Computed values

HSE06 on r2SCAN geometries gives an In atom (bonded to 6 O; 3.42 Å from the defect) at interstitial H (charge -1; as a hydroxyl; nearest metals In at 2.6 Å, In at 2.7 Å, Ga at 2.8 Å, In at 2.8 Å and In at 3.0 Å) in InGaZnO4 (amorphous, quench rate = 270 K/ps) (remark: such values missed their lab check, which had only other elements; a learned potential made the glass; metals trap two of the electrons, and in HSE06 such forms are almost never as stable as charge +1; includes a lasting rearrangement of the glass) a quadrupole coupling constant C_Q of ¹¹⁵In of -323 MHz.